Compound  Space group  Case  Method  Result
ordered Ga₀.₅Al₀.₅P  P3m1, No. 156  -0.8% uniaxial strain along [0001]  GGA-PBE  length of lattice vector a 3.891 Å; lattice parameter c 6.331 Å; mass per unit volume 3.174 g/cm3; mean nearest-neighbor separation 2.378 Å; d_min(P–first shell) 2.376 Å; maximum first-shell P–neighbour separation r_max 2.383 Å
BaSrRu2O6  Amm2  -  GGA-PBE  length of lattice vector a 7.531 Å; b-axis length 3.278 Å; lattice parameter c 10.47 Å; mass per unit volume 6.719 g/cm3; mean nearest-neighbor separation 2.130 Å; d_min(O–first shell) 1.952 Å
ordered FeS₀.₅Se₀.₅  -  free-standing 2D crystal, +1.5% uniaxial strain along a shortest lattice vector  GGA-PBEsol  length of lattice vector a 3.669 Å; b-axis length 7.125 Å; mean nearest-neighbor separation 2.170 Å; vertical distance between the top and bottom atoms 2.780 Å; maximum first-shell Fe–neighbour separation r_max 2.581 Å; lateral strain ε_lat (in-plane) -0.723 %
WMoN2  P-3m1  -0.5% biaxial strain in the (0001) plane  GGA-PBEsol  length of lattice vector a 2.817 Å; lattice parameter c 5.715 Å; mass per unit volume 13.01 g/cm3; mean nearest-neighbor separation 2.163 Å; d_min(N–first shell) 2.161 Å; maximum first-shell N–neighbour separation r_max 2.169 Å